Computed values

| formula | space group | case | method | result |
|---|---|---|---|---|
| tetragonal scheelite BiVO4 | I4_1/a, #88 | Zn_Bi, 25% Zn-doped | TM | theoretical largest energy gap near the Fermi level 2.098 eV; theoretical HOMO-LUMO gap 0.000 eV |
| Ca2Pd (10-10) | P-62m, #189 | 13.6 Å thick film | DFT (PBEsol) | near-Fermi-level density of states (DOS, window half-width ≈ 0.2 eV) 0.461 states/eV per atom |
| FrLiPo (100) | P4/nmm, #129 | 12.9 Å thick film | DFT (PBEsol) | ionization energy 3.82 eV |
| Zn2SeS | R3m, #160 | - | B1WC | theoretical band-gap energy 2.43 eV |